compound; case; theory; remark; O K-edge absorption onset at a cross section of 0.25 Mb [eV]; O K-edge absorption centroid position in the 528–548 eV window [eV]; O K-edge XAS peak position (1st of 2 peaks) [eV]; hν at the 2nd of 2 O K-edge absorption maxima [eV]
amorphous InGaZnO4 (cooled at 3 K/ps); "O atom (neighbours In at 2.05 Å (which has 5 O), In at 2.06 Å (4 O), In at 2.17 Å (5 O); 3.0 Å from the defect) at an O vacancy (charge +2; the missing O was bonded to 2 In, 1 Ga and 1 Zn; nearest metals In at 2.4 Å, In at 2.5 Å, Zn at 2.5 Å, Ga at 2.9 Å and Ga at 3.4 Å), 1 eV broadening, energy scale calibrated to ZnO's measured peak"; LAK with a full core hole on r2SCAN geometries; "such values missed their lab check; a learned potential made the glass"; 530.70; 537.76; 532.9; 535.9